Crystal & Symmetry & System & Method & Remark & Result \\
\hline
CoI adsorbed on Al/Co-terminated CoAl(110) & - & - & optB88-vdW//rev-vdW-DF2 & the same calculation in rev-vdW-DF2 missed its lab check; the program warned about an electronic state & formation energy w.r.t. Co(s) + HI(g) + H₂(g) -0.99 eV \\
the gas-phase dissociative electron attachment e⁻ + SiHEt → SiH⁻ + C2H5 & - & - & ωB97M-V//ωB97X-D3(BJ) & not checked against measurements & 0 K thermochemical threshold energy 1.87 eV \\
Mo3Si & Pm-3n & free-standing 0.43 nm thick (110) film, 5 atomic layers, both faces Si-terminated & PBEsol on rescaled r²SCAN geometries & not checked against measurements & energy per atom relative to the bulk crystal at 0 K (excess atoms referenced to diamond-structure Si) 0.730 eV/atom; 0 K surface excess energy per nominal area with a diamond-cubic silicon reservoir for off-stoichiometric atoms 1.75 J/m² \\
IGZO & #160 & H interstitial defect (Hᵢ) & r²SCAN with HSE06 band edges + a hydrogenic model with r²SCAN's band mass & a lower state may be missing; the host's gap may be too narrow & (1+/0) donor level above the valence band 3.00 eV; (1+/0) donor level below the conduction band 0.03 eV \\
otherwise H-terminated Si(110) & - & band of the bend of SiH bonded to three Si (4 modes per cell) at the reacting site before the step Si2H6(g) → SiH3* + SiH3* (at two bonded surface atoms (bare Ge and bare Ge)), cell covering 1.3 square nanometres & rev-vdW-DF2 & - & intensity-weighted band center in the harmonic approximation 603 cm^-1 \\
gaseous PH2(NEtMe) & - & name: (ethylmethylamino)phosphine & ωB97M-V without VV10//ωB97X-D3(BJ) & not checked against measurements & average static electronic dipole polarizability 11.2 Å3 \\
tantalum heminitride & #162 & Fᵢ migration, at the highest-energy saddle point for 3D diffusion, F coordinated by 4 Ta and 3 N & r2SCAN & rough, from a coarse k-mesh & V_rel 9.9 Å3 \\
Hf_Al defect in the topmost plane of the Al-terminated (110) surface of Al₃Ta & - & - & RPBE on rescaled rev-vdW-DF2 geometries & the same calculation in rev-vdW-DF2 missed its lab check on pure metals & Hf-for-Al substitution energy vs. solid hafnium and aluminum 1.23 eV; segregation energy E_seg with respect to the same type of site at a depth of 5.3 Å (negative if this site is favoured) 0.02 eV \\